Simulation summary

PBEsol on r²SCAN geometries run on cadmium(II) telluride (CdTe) [No. 216], anti-phase boundary on the (110) plane, laterally shifted from the ideal geometry, p = 10×10²⁰ cm⁻³ (remark: not checked against measurements) finished: fault energy = 692 mJ/m²
RPBE + transition-state theory with r²SCAN vibrations run on RhAl [Pm-3m], Rh on Al's site paired with one Al vacancy (remark: the same calculation in r2SCAN missed its lab check on diffusion in compounds) finished: log10 of the defect's own diffusion coefficient in cm²/s at 300 °C = -18.6
RPBE on rescaled r²SCAN geometries run on copper dialuminide (CuAl₂) [No. 140], chlorine at an interstitial site (Clᵢ), lowest-energy site, Cl coordinated by 4 Al, Cl from HCl with H₂ released (remark: not checked against measurements) finished: solution energy (without zero-point energy) = 2.25 eV, solution energy (with zero-point energy from r2SCAN) = 2.24 eV
r²SCAN on r²SCAN+rVV10 geometries run on hexagonal 2H-WS₂ (P63/mmc) with W sites 4.17% occupied by Nb (7.7×10²⁰ dopants/cm³), neutral dopants periodically arranged in the layered bulk, cell fixed to the undoped r2SCAN+rVV10 one, spin-orbit interaction omitted (remark: not checked against measurements) finished: energy of the conduction valley at 0.25 of the way from K to H relative to the band edge (undoped host) = 0.168 eV, change on doping in the energy of the conduction valley at 0.25 of the way from K to H relative to the band edge = 0.027 eV